Simulation summary

InP (space group F-43m), substitutional Sn on the In site at the P-core 90° Shockley partial, Burgers vector 1/6⟨112⟩, line along ⟨110⟩, glide plane (111), core structure: glide set, with the double-period reconstruction, one defect per 16.7 Å of line / r2SCAN meta-GGA (remark: not checked against measurements; includes the potential of a charged line, which depends on the cell) / core-site defect level (+1/-1) above bulk E_v: 0.73 eV